Mo2Co4PtGeSi4 (I4mm) / DFT (PBEsol) / V/N: 12.1 Å³ per atom
K2NiF4-type Ba2ZrO4, under uniaxial strain of +3% in the [001] direction / HSE06+BSE / 589 nm reflectivity: 13.59 % / optical constant n at 589 nm: 2.168
Y2ScAlN4 (C2/m) / LAK (remark: doubtful: it includes the strain energy of another functional's geometry) / enthalpy of formation: -1.59 eV/atom
Ta2RuCo (P4/mmm) / DFT-LDA / mean density of states in a window of roughly ±0.4 eV centred on E_F: 1.067 states/eV per atom / highest spin moment of any atom: 0.881 μ_B
TaSn3SSe7 (P3m1), -0.5% biaxial strain in the (0001) plane / rVV10 / mean density of states in a window of roughly ±0.4 eV centred on E_F: 0.257 states/eV per atom / E(ε) − E(0): 0.448 meV/atom / average of the two in-plane principal stresses (tension taken as positive): -0.600 GPa
Ta2W4Mo (R-3m) / r2SCAN meta-GGA / V/N: 16.4 Å³ per atom
NiMn2TiO6 (R3) / DFT (PBEsol) / bulk modulus K: 199 GPa
MnPdNiGa (I-4m2), -1% (001) biaxial strain / DFT (PBEsol) / mean density of states in a window of roughly ±0.2 eV centred on E_F: 0.315 states/eV per atom / average band velocity magnitude at E_F: 5.321 10⁵ m/s / spin polarisation of the electronic states near the Fermi level: 12.11 % / highest spin moment of any atom: 3.438 μ_B / MAE (positive for easy axis): -0.101 meV/atom / MAE per unit volume (positive for easy-axis anisotropy): -1.264 MJ/m³
HfW2AlC2 (P6_3/mmc) / DFT (PBEsol) / mean density of states in a window of roughly ±0.4 eV centred on E_F: 0.430 states/eV per atom
MnFe5GeGa (Amm2), under uniaxial strain of +0.5% in the [010] direction / DFT (PBEsol) / net magnetic moment μ: 1.42 Bohr magnetons per atom
Pb6CdSnSe8 (P2/m) / HSE06 hybrid DFT / V/N: 28.3 Å³ per atom
C32H22Br2O2 (P-1) / TASK (remark: doubtful) / orientationally averaged effective hole mass (harmonic average): 1.601 m0
Sr2PbO4 (I4/mmm) / vdW-DF-C09 / orientationally averaged effective hole mass (harmonic average): 1.454 m0 / shear modulus (VRH average): 54.20 GPa / isotropic Young's modulus in the Voigt–Reuss–Hill (VRH) scheme: 138.0 GPa / single-crystal elastic constant C11: 194.4 GPa / single-crystal elastic constant C12: 32.21 GPa
RhSn2 (I4/mcm), +2% biaxial strain in the (110) plane / r2SCAN meta-GGA / mean density of states in a window of roughly ±0.2 eV centred on E_F: 0.397 states/eV per atom / E(ε) − E(0): 9.337 meV/atom / average of the two in-plane principal stresses (tension taken as positive): 3.901 GPa
NbP6O12 (R-3), (0001) in-plane biaxial strain of +2.4%, no out-of-plane cell relaxation / r²SCAN+D3(BJ) / average nearest-neighbour interatomic distance: 1.632 angstrom / shortest P–neighbor distance in the first coordination shell: 1.593 angstrom / largest P–ligand distance in the first coordination shell: 1.653 angstrom
CuAl (Pm-3m) / r2SCAN meta-GGA / mean density of states in a window of roughly ±0.2 eV centred on E_F: 0.287 states/eV per atom / average band velocity magnitude at E_F: 9.051 10⁵ m/s